Simulation summary

formula  symmetry  system  theory  volume [Å³/atom]
LaAsO4  I41/a  at 1.5 GPa  r²SCAN  13.2